Crystal, Space group, Case, Method, Ionization potential [eV]
trigonal AlGaNP(11-20) slab, "P3m1, no. 156", 7.0 Å thick film, DFT (PBEsol), 5.36